At the r2SCAN meta-GGA level, In4AlN5 (R3m) (-1.5% uniaxial strain along [1-100]) shows a lowest q = 0 optical phonon frequency ν$_{opt}$ (minus sign if imaginary) of 53.77 cm^-1.
At the HSE06 hybrid DFT level, Li$_2$SnO$_3$ (lithium stannate) (Cmmm, orthorhombic) (under uniaxial strain of +2.4% in the [100] direction) shows a calculated E$_{gap}$ of 4.07 eV.